First-principles data

tetragonal barium titanium oxide, Mn replacing Ba / DD-RSH-CAM (remark: the perfect host is probably unstable at 0 K) / nearest-neighbor Mn-O distance (charge state +2): 1.84 Å / off-centre displacement of the Mn atom at charge +2: 1.31 Å / nearest-neighbor Mn-O distance (charge state +1): 1.88 Å / off-centre displacement of the Mn atom at charge +1: 1.37 Å / nearest-neighbor Mn-O distance (charge state 0): 2.13 Å / off-centre displacement of the Mn atom at charge 0: 0.91 Å
cubic Sc2O3 (Ia-3), Mn on Sc's site, on the 8a site with 6 O neighbours at a mean 2.12 Å / DD-RSH-CAM (remark: this charge state isn't settled) / nearest-neighbor Mn-O distance (charge state -1): 2.21 Å / off-centre displacement of the Mn atom at charge -1: 0.00 Å